Calculated properties

tetragonal GaRhYSb3 (space group P4/nmm, #129); r2SCAN+rVV10; E_form -0.56 eV/atom
Fe2RuP4 (space group Pmn21); r2SCAN+rVV10; E_form -0.50 eV/atom
In2N (space group P3m1); r2SCAN meta-GGA; E_form 0.00 eV/atom
orthorhombic HfGa2O5 (space group Pbam, #55); r2SCAN meta-GGA; E_form -2.59 eV/atom
monoclinic NiLa2O5 (space group P21/c, #14); r2SCAN meta-GGA; E_form -2.70 eV/atom
trigonal SnOS (space group P-3, #147); r2SCAN+rVV10; E_form -1.11 eV/atom
tetragonal ThTe2 (space group P4/n, #85); r2SCAN+rVV10; E_form -1.43 eV/atom
orthorhombic CuNa2Sb (space group Cmcm, #63); HSEsol; E_form -0.37 eV/atom
Nb3InBi (space group P4/nmm); r2SCAN+rVV10; E_form -0.06 eV/atom
monoclinic NbCa3O5 (space group P21/c, #14); r2SCAN meta-GGA; E_form -3.11 eV/atom
orthorhombic HfCuY2O6 (space group Pmc21, #26); r2SCAN meta-GGA; E_form -3.18 eV/atom
monoclinic PtY2Se4 (space group P21/c, #14); r2SCAN+rVV10; E_form -1.62 eV/atom
rhombohedral Co2FeMg (space group R-3m, #166); r2SCAN meta-GGA; E_form 0.06 eV/atom
K3NaAg4(NO3)4F4 (space group Pm); r2SCAN meta-GGA; E_form -1.04 eV/atom
hexagonal NiLa2Ba2As4 (space group P-6m2, #187); r2SCAN meta-GGA; E_form -1.21 eV/atom
YCu3O6 (space group P63mc); r2SCAN meta-GGA; E_form -1.45 eV/atom